{"formula": "YNiHgGe2", "sg": "#119", "case": "ε_biax = +0.75% in the (001) plane", "xc": "MACE-MPA-0 (machine-learned potential)", "remark": "without LO-TO splitting", "highest phonon wavenumber at q = 0 (without LO–TO splitting) [1/cm]": 235}